α-cristobalite SiO₂(101) surface with 4.9 single silanol groups/nm², reaction O-Al(OMe)2* + H2O → O-Al(OH)(OMe)* + MeOH (co-reactant's ligand exchange; following O-H* + Al(OMe)3 → O-Al(OMe)2* + MeOH; the grafted Al is bonded to one O and one OH of the surface), computational cell spanning 1.63 nm^2 by r2SCAN+rVV10 -> highest occupied level of the slab relative to the vacuum level before the reaction -6.52 eV, energy of the slab's lowest unoccupied state relative to the vacuum level before reaction -1.57 eV, change in outward electric dipole moment per cell on forming the activated complex from the unreacted surface 0.26 e Å